Q: What does r²SCAN-D4//rev-vdW-DF2 give for the sublimation 1/2 Ti2(C10H15N)2(NMe2)4(s) → TiC14H27N3(g) (C10H15N has SMILES [N-2]C12CC3CC(CC(C3)C1)C2) (molecular crystal, space group P21/c, 2 formula units per primitive cell) (remark: the same calculation in rev-vdW-DF2 missed its lab check on differences between like compounds)?
A: The static sublimation energy (no vibrations) is 289.4 kJ/mol and the sublimation enthalpy at 298 K (estimated as the static energy minus 2RT) is 284.5 kJ/mol.

Q: What does transition-state theory on r²SCAN+rVV10 give for the reaction PhCOOH → C7H5O2* + H* (by O-H scission, opening one of the surface's Si-O bonds; PhCOOH = benzoic acid) on SiOCH model surface of methylated a-SiO2 (2.8 Si-CH3/nm², 1.4 OH/nm²) (1.45 nm² cell, gas at 10 Pa) (remark: this method missed its lab check on sticking probabilities; one patch of a glass that a learned potential made; the product can fall back, so it assumes a further step that takes 1 s; the slab may have a lower form; with estimated vibrations)?
A: The log10 of the net rate per site in s⁻¹, ignoring competing reactions (150 °C) is -15.0, the log10 of the net rate per site in s⁻¹, ignoring competing reactions (250 °C) is -15.0, the log10 of the net rate per site in s⁻¹, ignoring competing reactions (350 °C) is -14.9 and the log10 of the net rate per site in s⁻¹, ignoring competing reactions (450 °C) is -14.8.

Task: estimate the r2SCAN meta-GGA result for a Ga atom (bonded to 4 O; 2.45 Å from the defect) at interstitial H (charge -1; as a hydroxyl; nearest metals Ga at 2.5 Å, Zn at 2.8 Å, In at 2.9 Å, Ga at 3.0 Å and Zn at 3.3 Å) in a-In–Ga–Zn–O with cation ratio In:Ga:Zn = 1:1:2 (remark: such values missed their lab check; a learned potential made the glass; metals trap two of the electrons, and in HSE06 such forms are almost never as stable as charge +1; includes a lasting rearrangement of the glass).
Answer: quadrupole coupling C_Q of ⁷¹Ga -16.1 MHz and field-gradient asymmetry η 0.35

Q: What does HSE06 hybrid DFT give for substitutional Ga on the B site (Ga_B) in freestanding monolayer h-BN (remark: depends on the cell's size; a lower bound, as the guest's own compounds aren't counted; not checked against measurements)?
A: The formation energy when neutral (B-rich, with Ga from solid Ga) is 4.32 eV and the formation energy when neutral (N-rich, with Ga from solid Ga) is 1.65 eV.

Q: What does DFT-LDA give for P21/c monoclinic Hf0.5Zr0.5O2 with 6.25% Gd and 3.12% Si cation-site substitution and 1.56% compensating O-site vacancies (stress-free, one quasi-random Zr15Hf14Gd2SiO63 cell) (remark: not checked against measurements)?
A: The energy relative to the polar Pca21 phase is -27.9 meV per formula unit.

Q: What does optB88-vdW//rev-vdW-DF2 give for MoOCp adsorbed on Mo(111) (remark: the same calculation in rev-vdW-DF2 missed its lab check)?
A: The formation energy (against Mo(s), CH4(g), H2O(g) and H2(g)) is 2.28 eV.

Q: What does r2SCAN meta-GGA give for a Ga atom (bonded to 5 O; 2.94 Å from the defect) at interstitial H (charge -1; as H on metal; nearest metals Ga at 1.5 Å, Ga at 2.9 Å, Ga at 2.9 Å, Ga at 3.0 Å and Ga at 3.3 Å) in amorphous Ga2O3 (remark: not checked against measurements; a learned potential made the glass; usually not the lowest form at this charge; without the cell's charged background, about 0.2 eV higher per unit of positive charge; with the core hole its sign may differ)?
A: The initial-state Ga 1s binding-energy shift (relative to its element's mean in the defect-free film) is -0.11 eV and the initial-state Ga 1s binding-energy shift (relative to the same atom without the defect) is -0.08 eV.

Task: estimate the binary-encounter-Bethe (BEB) theory on Hartree-Fock orbitals with an ωB97M-V threshold result for gaseous SbH2(tBu) (name: (tert-butyl)dihydridoantimony) (remark: not checked against measurements).
Answer: electron-impact ionization rate coefficient (Maxwellian electrons, kT = 2 eV) 5.9e-16 m³/s, electron-impact ionization rate coefficient (Maxwellian electrons, kT = 3 eV) 4.1e-15 m³/s, electron-impact ionization rate coefficient (Maxwellian electrons, kT = 5 eV) 2.4e-14 m³/s and electron-impact ionization rate coefficient (Maxwellian electrons, kT = 10 eV) 1.2e-13 m³/s